DFT results

r2SCAN-D4//ωB97X-D3(BJ) run on reaction ReO2Cl2(g) + e⁻ → ReOCl2⁺(g) + O(g) + 2e⁻ (remark: not checked against measurements; a ground state's spin is unsure) finished: 0 K thermochemical threshold energy = 14.90 eV
r2SCAN-D4//ωB97X-D3(BJ) run on the gas-phase ion-pair formation e⁻ + (SiMe2OMe)2O → CH3OSi(CH3)OSi(CH3)2OCH3⁺ (rearranged) + CH3⁻ + e⁻, parent molecule: 1,3-dimethoxytetramethyldisiloxane (remark: not checked against measurements) finished: 0 K thermochemical threshold energy = 8.75 eV
CCSD(T)//ωB97X-D3(BJ) run on the gas-phase dissociative electron attachment e⁻ + Mo(CNMe) → Mo⁻ + CNMe, CNMe: methyl isocyanide (remark: not checked against measurements; a ground state's spin is unsure) finished: 0 K thermochemical threshold energy = -0.10 eV
PBE0-D3(BJ)//ωB97X-D3(BJ) run on dissociative electron attachment to gas-phase SnBr3I yielding SnBr2I⁻ + Br (remark: not checked against measurements) finished: 0 K thermochemical threshold energy = -0.99 eV
r2SCAN-D4//ωB97X-D3(BJ) run on the gas-phase ion-pair formation e⁻ + GeF3Cl → GeF2Cl⁺ + F⁻ + e⁻ (remark: not checked against measurements) finished: 0 K thermochemical threshold energy = 11.35 eV
r2SCAN-D4//ωB97X-D3(BJ) run on electron-induced loss of a singly charged chlorine cation from gas-phase ReO3Cl leaving neutral ReO3 and 2 free electrons (remark: not checked against measurements) finished: 0 K thermochemical threshold energy = 17.42 eV
PBE0-D3(BJ)//ωB97X-D3(BJ) run on gas-phase dissociative ionization e⁻ + BH2(OEt) → BH2 + OEt⁺ (rearranged) + 2 e⁻ (remark: not checked against measurements) finished: 0 K thermochemical threshold energy = 12.18 eV
PBE0-D3(BJ)//ωB97X-D3(BJ) run on the gas-phase ion-pair formation e⁻ + SnCl2Br2 → SnClBr2⁺ + Cl⁻ + e⁻ (remark: not checked against measurements) finished: 0 K thermochemical threshold energy = 8.30 eV
r2SCAN-D4//ωB97X-D3(BJ) run on the gas-phase dissociative ionization e⁻ + CF3OH → CF3 + OH⁺ + 2 e⁻, parent molecule: trifluoromethanol finished: 0 K thermochemical threshold energy = 17.61 eV
B2GP-PLYP-D3(BJ)//ωB97X-D3(BJ) run on gas-phase dissociative electron attachment e⁻ + HfCp(NMe2)3 → HfCp(NMe2)2⁻ + NMe2 (remark: not checked against measurements) finished: 0 K thermochemical threshold energy = 3.88 eV
B2GP-PLYP-D3(BJ)//ωB97X-D3(BJ) run on electron-induced loss of a singly charged fluorine cation from gas-phase SnF(NH2) leaving neutral Sn(NH2) and 2 free electrons (remark: not checked against measurements) finished: 0 K thermochemical threshold energy = 22.58 eV
ωB97M-V//ωB97X-D3(BJ) run on the gas-phase dissociative ionization e⁻ + AlMe(NEt2) → AlMe + NEt2⁺ (rearranged) + 2 e⁻ (remark: not checked against measurements) finished: 0 K thermochemical threshold energy = 7.25 eV
CCSD(T)//ωB97X-D3(BJ) run on the gas-phase ion-pair formation e⁻ + HfS → Hf⁺ + S⁻ + e⁻ (remark: not checked against measurements; includes a large, rough spin-orbit shift; an atom's spin-orbit lowering may be too small) finished: 0 K thermochemical threshold energy = 10.44 eV
ωB97M-V//ωB97X-D3(BJ) run on the gas-phase dissociative electron attachment e⁻ + MoHF5 → MoF5 + H⁻ (remark: not checked against measurements) finished: 0 K thermochemical threshold energy = 0.29 eV
ωB97M-V//ωB97X-D3(BJ) run on gas-phase dissociative electron attachment e⁻ + SiCl4(PMe3) → SiCl3(PMe3) + Cl⁻ (remark: not checked against measurements) finished: 0 K thermochemical threshold energy = 0.65 eV
r2SCAN-D4//ωB97X-D3(BJ) run on gas-phase ion-pair formation e⁻ + MoCl4(OtBu) → MoCl3(OtBu)⁺ + Cl⁻ + e⁻ (remark: not checked against measurements) finished: 0 K thermochemical threshold energy = 6.56 eV
B2GP-PLYP-D3(BJ)//ωB97X-D3(BJ) run on reaction SiFCl2(g) + e⁻ → SiCl2⁺(g) + F(g) + 2e⁻ (remark: not checked against measurements) finished: 0 K thermochemical threshold energy = 14.14 eV
PBE0-D3(BJ)//ωB97X-D3(BJ) run on gas-phase dissociative ionization e⁻ + Si(nPr)Cl → Si(nPr)⁺ + Cl + 2 e⁻ (remark: not checked against measurements) finished: 0 K thermochemical threshold energy = 11.13 eV
CCSD(T)//ωB97X-D3(BJ) run on gas-phase dissociative ionization e⁻ + SiH2Et2 → SiH2Et + C2H5⁺ + 2 e⁻ (remark: not checked against measurements) finished: 0 K thermochemical threshold energy = 11.73 eV
PBE0-D3(BJ)//ωB97X-D3(BJ) run on gas-phase DI process e⁻ + CF3CH2CH3 → 2e⁻ + CF3⁺ + C2H5, parent molecule: 1,1,1-trifluoropropane finished: 0 K thermochemical threshold energy = 13.20 eV
B2GP-PLYP-D3(BJ)//ωB97X-D3(BJ) run on gas-phase dissociative ionization e⁻ + SiF3(dmae) → SiF2(dmae) + F⁺ + 2 e⁻, dmae: 2-dimethylaminoethoxo (remark: not checked against measurements) finished: 0 K thermochemical threshold energy = 24.17 eV
CCSD(T)//ωB97X-D3(BJ) run on dipolar dissociation (DD) channel e⁻ + SiCl2(NH2) → [NH2]⁻ + [SiCl2]⁺ + e⁻ (gas phase) (remark: not checked against measurements) finished: 0 K thermochemical threshold energy = 11.62 eV
B2GP-PLYP-D3(BJ)//ωB97X-D3(BJ) run on polar dissociation of an isolated NiCl2(C2H4) molecule to NiCl2⁻ and C2H4⁺ by electron impact (remark: not checked against measurements) finished: 0 K thermochemical threshold energy = 7.46 eV
PBE0-D3(BJ)//ωB97X-D3(BJ) run on gas-phase ion-pair formation e⁻ + Mg(NMe2)2 → Mg(NMe2)⁺ + NMe2⁻ + e⁻ (remark: not checked against measurements; a ground state's spin is unsure) finished: 0 K thermochemical threshold energy = 9.01 eV